## Ni(NH3)2Cl2 [Imm2]
r2SCAN+rVV10 results
average volume per atom: 10 A^3/atom